formula	space group	system	method	remark	result
Ti2Sn	Cmcm	substitutional Sb impurity at the Sn site (Sb(Sn)), 1 in 12	DFT (r2SCAN)	-	near-Fermi-level density of states (DOS, window half-width ≈ 0.4 eV) 1.024 states/eV per atom
(100)-oriented PbClI surface	P4/nmm	11.8 Å film	mBEEF	-	calculated bandgap 2.97 eV
(0001)-oriented Mn2Ga2Sn surface	P-3m1	9.9 Å film	vdW-DF-C09	-	near-Fermi-level density of states (DOS, window half-width ≈ 0.2 eV) 0.845 states/eV per atom; spin polarization ratio near the Fermi energy -38.37 %; largest single-site spin moment (m_max) 2.784 μB
HfTa2Nb3C6	P3m1	substitutional P impurity at the C site (P(C)) (site 5 of 6), 1 in 24	BEEF-vdW	doubtful: it includes the strain energy of another functional's geometry	substitution energy E_sub 1.30 eV
(100)-oriented GaAl4P2As3 surface	I-4m2	5.9 Å film	hybrid DFT (HSE06)	-	nearest-neighbor distance averaged over all atoms 2.393 Å; geometric slab thickness excluding atomic radii 4.447 Å; smallest interatomic separation 2.337 Å
MnFeGa12	Amm2	Zn substituting for Ga (next to 1 Fe and 10 Ga), 1 in 24	OFR2	doubtful: it includes the strain energy of another functional's geometry	substitution energy E_sub -0.38 eV
WInO4	Cmmm	-	DFT (r2SCAN)	-	near-Fermi-level density of states (DOS, window half-width ≈ 0.4 eV) 0.219 states/eV per atom
GaSeTe	P1	-	hybrid DFT (HSE06)	-	electron effective mass 0.26 mₑ
V3C	-	slab cut parallel to the (100) plane, about 8 Å thick	DFT-PBEsol	-	near-Fermi-level density of states (DOS, window half-width ≈ 0.2 eV) 0.949 states/eV per atom; spin polarization ratio near the Fermi energy -26.61 %; largest single-site spin moment (m_max) 0.708 μB
LaMnO3	Pnma	Ni substituting for Mn, 1 in 8	DFT-PBEsol	doubtful: the moment doesn't fit the electron count, so bands are partly filled on this k-mesh	total spin magnetic moment of the cell 27.52 μB; largest single-site spin moment (m_max) 3.272 μB
TaPtSe3Te	Cm	free-standing 2D crystal, 4 layers	r²SCAN+D3(BJ)	-	cleavage energy 0.44 J/m^2
Y6ZnTe3S2	C2/m	neutral Te interstitial, 36-atom cell	DFT (r2SCAN)	doubtful: a label or description may not fit the structure that was computed	near-Fermi-level density of states (DOS, window half-width ≈ 0.4 eV) 0.427 states/eV per atom
Nb9Mo7	Pm-3m	Cr substituting for Mo (site 2 of 3), 1 in 14	DFT-PBEsol	-	near-Fermi-level density of states (DOS, window half-width ≈ 0.4 eV) 0.765 states/eV per atom
SrPb2Se3	Immm	-	PET-MAD-S 1.6 (machine-learned potential)	-	volume per atom 30.0 Å³/atom
LaZr15Si8	Imm2	-	r²SCAN+SOC	-	near-Fermi-level density of states (DOS, window half-width ≈ 0.4 eV) 0.607 states/eV per atom
(11-20)-oriented Mg2Pd3Sn3 surface	P6_3/mcm	7.9 Å film	SevenNet-0 (machine-learned potential)	-	surface energy 0.97 J/m^2
ZrS3	P21/m	Te substituting for Zr, 1 in 8	DFT (LDA)	doubtful: it includes the strain energy of another functional's geometry	substitution energy E_sub 6.42 eV
VIr2Te3Se3	Cm	-	DFT (r2SCAN)	-	calculated bandgap 0.00 eV
Ta2Se	-	sheet	DFT (LDA)	-	near-Fermi-level density of states (DOS, window half-width ≈ 0.4 eV) 0.627 states/eV per atom
(100)-oriented LaInOSe2 surface	P4/nmm	6.1 Å film	HLE17	-	EA 4.44 eV
(100)-oriented FeIr2Rh surface	I4/mmm	5.7 Å film	hybrid DFT (HSE06)	doubtful: it includes the strain energy of another functional's geometry	surface energy 2.89 J/m^2
CdSc2In	C2/m	-	DFT-PBEsol	-	ΘD (elastic) 279.2 K
CaScHf2N4	Imma	neutral Hf antisite on the Sc site (Hf(Sc)), 32-atom cell	DFT-PBEsol	-	near-Fermi-level density of states (DOS, window half-width ≈ 0.4 eV) 0.185 states/eV per atom
Cd2SSe	Pmmn	-	rMS-RPBEl	-	calculated bandgap 0.00 eV